SrCuFeF6 in P-31c; PBE+U; V/N: 15 Å³/atom
Pb2SnTiO6 in P4/mmm, at 9 GPa; CHGNet 0.3.0 (machine-learned potential); V/N: 13 Å³/atom
ScGe$_2$SbS$_5$ in #156; r2SCAN+rVV10; orientationally averaged effective hole mass (harmonic average): 0.865 m_0
TiSeTe, sheet; PBEsol+SOC (remark: doubtful); workfunction: 4.9 eV
YRu$_4$Al$_8$ in #139; PET-OMat-S (machine-learned potential); G$_{VRH}$: 68.07 GPa; Young's modulus (Voigt–Reuss–Hill average): 174.8 GPa; elastic stiffness coefficient c$_{11}$: 251.9 GPa; elastic stiffness coefficient c$_{12}$: 75.82 GPa; elastic stiffness coefficient c$_{13}$: 80.70 GPa; elastic stiffness coefficient c$_{33}$: 234.4 GPa
CrN in I4/mmm; DFT (PBEsol) (remark: doubtful); density of states within about 0.4 eV of the Fermi energy: 0.635 states/eV per atom
La$_2$In in #194, constrained to the Gd$_2$In lattice; DFT (PBE); density of states within about 0.2 eV of the Fermi energy: 1.277 states/eV per atom
Fe6CoNi5 in P4/mmm; WC (remark: doubtful: the average over energy may be far from the value at the Fermi level itself, and can even change the other way); density of states within about 0.4 eV of the Fermi energy: 0.831 states/eV per atom